{"compound": "Ge", "space_group": "Fd-3m", "system": "(111)[11-2] shear superimposed on a constant hydrostatic tensile stress of 2 GPa, other stress components relaxed, stress and strain relative to the hydrostatic state", "method": "r2SCAN", "length of the most stretched Ge–Ge bond at 38.5% shear strain [Å]": 2.585, "length of the most stretched Ge–Ge bond at 42% shear strain [Å]": 2.594}